ZnO in the P63mc structure containing 5.9×10²⁰ germanium impurities per cubic centimeter on 1.39% of the zinc lattice positions, non-SOC calculation, ordered array of neutral impurities, host at its undoped r2SCAN lattice constants
functional: DFT (r2SCAN)
remark: not checked against measurements
v_doped/v_undoped (band velocity at the Fermi surface, supercell folding corrected): 1
spectral weight of the band crossing E_F after unfolding: 94 %
projection of the band onto Ge atoms at the Fermi surface: 1.8 %
projected weight of the undoped band on the atom to be replaced, at the Fermi surface: 0.6 %

hydroxylated monoclinic HfO2(-111), with 2.3 terminal OH and 2.3 bridging OH per nm², Hf atom (in Br3Hf; bonded to 3 Br, and to 3 O of the surface) of the adsorbed product of the step O-H* + HfBr4 → O-HfBr3* + HBr, coverage 0.76 per nm²
functional: r2SCAN+rVV10
remark: the product may have lower forms
smallest bond length d(Hf–Br): 2.51 Å
maximum bond distance r_max(Hf–Br): 2.75 Å
d_min(Hf_ads–O_surf): 1.99 Å
maximum Hf–O bond distance to the substrate: 2.21 Å
z coordinate relative to the highest non-hydrogen atom of the slab without adsorbate: 0.6 Å

AlH(CH3)I* dissociation into AlHI* and CH3* on the Al/Sc-terminated Al3Sc(111) surface
functional: optB88-vdW//rev-vdW-DF2
remark: this method puts whole depositions too far uphill
energy change of the surface reaction, each species adsorbed on its own: 0.19 eV

Rh(CO)4 on O-precovered Rh(111) (4.0 O/nm²), surface cell area 1.01 nm²
functional: rev-vdW-DF2
remark: a ligand is bound by another atom than usual; the layer rearranges into a higher form than its reference, and a lower one may exist; the search may have missed a lower arrangement of the layer
nearest-neighbor distance from adsorbate Rh to surface Rh: 2.68 Å
nearest-neighbour C_ads–Rh_surf distance: 1.99 Å
r(Rh–O) within the adsorbate: 2.31 Å
longest C–O bond in the adsorbed species: 1.22 Å
longest Rh–C bond in the adsorbed species: 2.04 Å

clean Au(111), ordered monolayer of the phosphonic acid C10H6F17O3P (R-PO(OH)2 → RPO3H* + ½ H2, R = 1H,1H,2H,2H-perfluorodecyl)
functional: rev-vdW-DF2
remark: this kind of calculation missed its lab check; without the herringbone reconstruction
surface coverage that minimizes the energy per molecule (out of 2.29, 2.75 and 3.43): 3.43 molecules/nm²

C15 Al2Ca (space group Fd-3m)
functional: RPBE
length of lattice vector a: 8.092 Å
experiment: a = 8.02 Å (C15 Laves)

corundum (Al2O3), cadmium incorporated on the aluminum sublattice, total magnetic moment 1 μB for q = 0 and 0 μB for q = -1
functional: HISS
remark: such values missed their lab check
vertical transition energy for radiative electron capture, initial charge state 0: 6.49 eV
optical ionization energy (vertical) for electron detrapping from charge -1: 8.86 eV
vertical emission energy for recombination of a valence band hole with the defect in charge state -1: 0.59 eV
vertical photoionisation energy for hole release from charge state 0: 2.96 eV

gas-phase reaction e + Mo(C6H6)(CO) → C6H6⁺ + Mo(CO) + 2e
functional: B2GP-PLYP-D3(BJ)//ωB97X-D3(BJ)
remark: not checked against measurements; the double hybrid and the other functionals disagree
minimum energy thermochemically required for the reaction at 0 K: 12.40 eV

the 180° domain wall on (010) in polar orthorhombic (Pca21) ZrO2, with the tetragonal pattern reversed and the polar layers in register, which is locally Pbca, strained across the polar axis by -3% along a and 0% along b
functional: HSE06 on r2SCAN+rVV10 geometries
remark: not checked against measurements
E_DW: -27.5 mJ/m²
barrier for the whole wall to move one step, with oxygen staying in its cation tetrahedron: 295.5 mJ/m²

aqueous cleavage of the Ge-Ge bond of Ge(GeH3)(OH)2-GeH3 (a cluster model of germanium) by water (helped by F⁻), explicit solvation by 3 extra waters, 1 molar etchant, direct channel, not via an adduct
functional: r2SCAN-D4/SMD//B3LYP-D4
remark: this method missed its lab check
free energy of the pre-reaction complex with respect to the isolated reactants at 25 °C: 7.0 kJ mol⁻¹
Gibbs free energy of TS1 (Ge–O formation, Ge–Ge cleavage and H transfer) relative to the separated reactants at 25 °C: 108.2 kJ mol⁻¹
Gibbs energy of the first intermediate relative to the separated reactants (with the bond broken and a new group on the center, 25 °C): 96.3 kJ/mol
G_rel of intermediate 2 after bond scission and attachment of a new group to the center (25 °C, reference: separated reactants): 100.8 kJ mol⁻¹
Gibbs energy ΔG of transition state 3 (hydrogen transfer step) with respect to infinitely separated reactants at 25 °C: 95.2 kJ mol⁻¹
relative Gibbs energy of the post-reaction complex (25 °C, separated reactants as zero): -1.2 kJ mol⁻¹

the gas-phase reaction InMe2(nPr) → InHMe2 + propene
functional: transition-state theory on PBE0-D3(BJ)
remark: not checked against measurements
log10 of the high-pressure-limit rate constant in s⁻¹ at 200 °C: -3.1
log10 of the high-pressure-limit rate constant in s⁻¹ at 300 °C: -0.3
log10 of the high-pressure-limit rate constant in s⁻¹ at 400 °C: 1.7

InPd2La2 (space group P4/mbm, tetragonal), r²SCAN geometry
functional: DFT (r2SCAN)
⟨v_F⟩: 4.43 ×10⁵ m/s

[GaF3(H2O)3] = [GaF3(OH)(H2O)2]⁻ + H⁺ in aqueous solution
functional: r2SCAN-D4/SMD//B3LYP-D4 with 12 explicit outer waters
remark: the same calculation in ωB97M-V/SMD missed its lab check; the method's mean absolute error on like measurements is 2.6 log units
negative base-10 logarithm of the acid dissociation constant at 25 °C: 7.9

electron-impact cracking of LaF2 gas to LaF⁺ + F + 2e⁻
functional: ωB97M-V//ωB97X-D3(BJ)
remark: not checked against measurements
minimum energy thermochemically required for the reaction at 0 K: 12.09 eV

Si(100)-(2×1):OH,H (1 OH + 1 H per dimer, all OH on one side of the row), reaction O-H* + BCl3 → O-BCl2* + HCl (first ligand exchange), 1.18 nm² supercell
functional: HSE06-D3(BJ)//r2SCAN+rVV10
remark: r2SCAN+rVV10 missed its lab check on barriers
barrier height ΔE‡ referenced to the adsorbed reactant state: 1.04 eV
E(TS) − E(separated reactants): -0.08 eV
reverse energy barrier from the product state before desorption: 0.88 eV
overall energy barrier including desorption (largest rise from any state to a subsequent one): 1.04 eV

Ti at the Σ5 (310)[001] symmetric tilt grain boundary in fcc Ir, substituting for Ir, 4.28 solute atoms per nm²
functional: r2SCAN + Landauer transport
remark: this method missed its lab check on pure metals' clean boundaries; may not be converged
RA_doped − RA_clean: 0.182 fΩ m²
ASR (area-specific resistance): 0.971 fΩ m²
mean electron reflectivity: 66.5 %
ballistic Landauer conductance per unit area: 0.6848 ×10¹⁵ S/m²

Al-terminated Al3Ta(110) with an adlayer of Cl atoms, surface cell area 1.4 nm²
functional: RPBE//rev-vdW-DF2
remark: not checked against measurements; the surface itself rearranges
mean energy of formation per adsorbate from Cl2(g) at 7.2 per nm²: -1.93 eV
mean energy of formation per adsorbate from Cl2(g) at 8.6 per nm²: -1.85 eV
mean energy of formation per adsorbate from Cl2(g) at 10.0 per nm²: -1.73 eV

clean W(110), reaction MoOF4 → MoOF3* + F* at a full inhibitor layer of acetic acid (bound by AcOH → C2H3O2* + ½ H2; 7.4 per nm²), 1.48 nm² supercell, gas pressure 10 Pa
functional: transition-state theory on r2SCAN+rVV10
remark: not checked against measurements; an unconfirmed saddle; each molecule is taken to wait as the bound ion; its electronic state is in doubt; the adsorbed precursor is ionized, so this holds only at about one per cell; the inhibitors move aside, over an unknown barrier; the top may be a constrained point on the way into the layer; with estimated vibrations
Arrhenius activation energy at 400 °C, relative to the adsorbed state: 1.99 eV
log10 of the pre-exponential factor for the reaction from the adsorbed state in s⁻¹ at 400 °C: 10.6
log10 of the forward rate constant from the adsorbed state (s⁻¹) at 400 °C: -4.3
log10 of the site-normalised forward rate (s⁻¹) at 400 °C, reverse step neglected: -5.9

gaseous CrOCl3⁻, triplet, anion of: trichlorooxochromium
functional: r2SCAN-D4//ωB97X-D3(BJ)
remark: the singlet is spin-contaminated, so the true gap is probably about twice this
electronic energy of the singlet state with respect to the triplet state: 0.42 eV

amorphous InGaZnO4 quenched at 3 K/ps, Ga atom (bonded to 4 O; 1.95 Å from the defect) at an O vacancy (charge +2; the missing O was bonded to 2 Ga and 1 Zn; nearest metals Ga at 1.9 Å, Ga at 2.0 Å, Zn at 2.7 Å, Zn at 2.8 Å and Zn at 3.2 Å)
functional: LAK on r2SCAN geometries
remark: such values missed their lab check; a learned potential made the glass
C_Q(⁷¹Ga): 16.9 MHz

decomposition of the PF adsorbate to F and P adatoms on silicon-terminated CoSi2(111)
functional: harmonic transition-state theory on RPBE//rev-vdW-DF2
log10 of the forward rate constant in s⁻¹ at 200 °C: 8.4
log10 of the forward rate constant in s⁻¹ at 300 °C: 9.1
log10 of the forward rate constant in s⁻¹ at 400 °C: 9.7
common logarithm of the rate constant of the back reaction in s⁻¹ per site, at 300 °C and unit coverages: 3.6

Os (space group P63/mmc, hexagonal), freestanding 1.1-nm-thick (11-20)-oriented thin film, 8 monolayers, 300 K, transport along [0001]
functional: PBEsol on rescaled r2SCAN geometries
remark: not checked against measurements; the relaxation wasn't fully converged; functionals differ widely on its moments
ballistic conductance per unit width for a Fermi level shift of -0.2 eV: 13.8 G₀/nm
ballistic conductance per unit width for a Fermi level shift of -0.1 eV: 15.5 G₀/nm
ballistic conductance per unit width for a Fermi level shift of +0.1 eV: 14.7 G₀/nm
ballistic conductance per unit width for a Fermi level shift of +0.2 eV: 13.3 G₀/nm

gas-phase reaction SiCl(CH3)3 + HCl → SiCl2(CH3)2 + CH4
functional: transition-state theory with Eckart tunneling on PBE0-D3(BJ)//ωB97X-D3(BJ)
remark: the same calculation in ωB97M-V missed its lab check on rates
log10 of the high-pressure-limit rate constant (cm³ molecule⁻¹ s⁻¹) at 100 °C: -33.1
log10 of the high-pressure-limit rate constant (cm³ molecule⁻¹ s⁻¹) at 200 °C: -28.9
log10 of the high-pressure-limit rate constant (cm³ molecule⁻¹ s⁻¹) at 300 °C: -26.2
log10 of the high-pressure-limit rate constant (cm³ molecule⁻¹ s⁻¹) at 400 °C: -24.2

the gas-phase dissociation ReOF4 → ReF4 + O
functional: B2GP-PLYP-D3(BJ)//ωB97X-D3(BJ)
remark: not checked against measurements
bond dissociation energy (BDE) at 0 K: 6.51 eV